DFT results

## Q³ α-cristobalite SiO2(101) surface (4.9 SiOH nm⁻²), gain peak (mostly the O-H stretch of weakly hydrogen-bonded OH bonded to Si; the 2nd highest in wavenumber of 3 such) in the infrared difference spectrum (after less before, reacting groups only, field normal to the surface, 20 cm-1 line width) of the step O-H* + MoOCl4 → O-MoOCl3* + HCl, slab model with a cell area of 1.6 nm²
r2SCAN+rVV10 results
remark: such values missed their lab check in r2SCAN+rVV10; the product may have lower forms
harm. freq.: 3749 cm-1

## (100) germanium with a 2×1 dimer reconstruction and every dimer atom singly F-terminated, etch step (*Ge)2GeF2 + H(g) → (*Ge)GeHF2 + *Ge• (H• breaking the Ge-Ge back bond; once the site has reacted with 1 F2), lateral cell size: 1.28 nm²
r2SCAN+rVV10 results
remark: this method missed its lab check on barriers; for an etchant aimed at that atom, though a free one may go elsewhere; no saddle was found; semilocal DFT tends to lower or remove radicals' barriers
barrier height above the first point on the reaction path: 0.00 eV

## InP (F-43m) with Hg on 3.12% of the In sites (6.1×10²⁰ cm⁻³), periodic array of neutral dopants, at the undoped r2SCAN+rVV10 lattice, no spin-orbit coupling
r2SCAN results
remark: not checked against measurements
hole Fermi energy measured down from the top of the valence band: 0.163 eV
depth of the Fermi level below the CBM: 1.158 eV

## zirconium(III) nitride (ZrN) [Fm-3m, #225], tensile loading in the [210] direction, uniaxial stress state
RPBE results
σ_true (tension, ε = 15%): 27.6 GPa
σ_true (tension, ε = 17.5%): 27.1 GPa
σ_true (tension, ε = 20%): 25.8 GPa

## diffusion of the pair of substitutional Ag and a vacancy on Si sites along the (114)[1-10] symmetric tilt grain boundary in C11b WSi2
r2SCAN results
remark: not checked against measurements; may be too low, as the bulk's cell is small
segregation energy referenced to the identical defect in bulk WSi2 (negative values favor segregation): -4.03 eV

## Al substituting for Mo at the coincidence interface of tetragonal MoSi2(110) with N-terminated WC-type TaN(0001), one solute atom per 0.71 nm², matched at 4:9 surface cells, rotated by 0.1°, TaN strained by 2.8% and 2.5%
PBEsol results
remark: the same calculation in r2SCAN missed its lab check; an idealized interface, with no sites tried inside the TaN; a lower, rearranged form isn't counted; the fracture surfaces are metastable
Rice-Wang change in work of separation per solute atom, solute on the TaN fracture surface (negative if embrittling): -1.88 eV

## beta-gallium sesquioxide, N_{O}-Ca_{Ga}, charge +3, spin 1/2, on the O site with 3 Ga at a mean 1.91 Å and the Ga site with 6 O at a mean 2.00 Å, about C1 symmetry, nucleus: Ga with 4 O at 1.77 to 2.02 Å, 2.6 Å from the atom with the most spin
r2SCAN on HSE06 geometries results
remark: the isotropic part lacks core polarization; in a test radical the isotropic part was over 25% off the all-electron value
Fermi contact term for ⁶⁹Ga: 73.6 MHz
⁶⁹Ga anisotropic hyperfine parameter b (A∥ = a + 2b): 6.23 MHz

## zinc-blende gallium monophosphide, Os_{Ga} defect, charge 0, spin 1/2, about C3v symmetry, nucleus: P with 1 Os at 2.30 Å and 3 Ga at 2.37 Å, 2.3 Å from the atom with the most spin
r2SCAN on HSE06 geometries results
atomic spin population (Voronoi partitioning): 0.113 electrons

## 4H-carborundum, Cl_{C}-Al_{Si}, 4H polytype, charge -1, spin 1/2, on the hexagonal site of C and the quasi-cubic site of Si, about C1 symmetry, nucleus: C with 4 Si at 1.84 to 1.90 Å, 1.84 Å from the atom with the most spin
r2SCAN on HSE06 geometries results
atomic spin population (Voronoi partitioning): 0.030 electrons

## In-Zn-O in the amorphous phase (In:Zn at. ratio 5:1), O atom (bonded to 4 In at 2.14 to 2.27 Å), undefected host, quenched structure no. 6
r2SCAN with semicore states results
remark: such values missed their lab check; a learned potential made the glass
electric quadrupole coupling constant C_Q of the O-17 nucleus: 0.89 MHz

## reaction Hf(CH2)(CH3)Cp2* → Hf(CH3)Cp2* + CH2* on Hf/N-terminated HfN(100)
RPBE//rev-vdW-DF2 results
transition-state energy relative to the adsorbed reactant: 1.72 eV

## monoclinic ZrO2 [P21/c], Mo on Zr's site, charge -1, spin 3/2, about C1 symmetry, nucleus: Zr with 7 O at 2.06 to 2.27 Å, 3.18 Å from the atom with the most spin
PBEsol on HSE06 geometries results
remark: hardly checked against measurements for such a metal; the isotropic part lacks core polarization
⁹¹Zr dipolar hyperfine term T (A∥ = a_iso + 2T): -0.27 MHz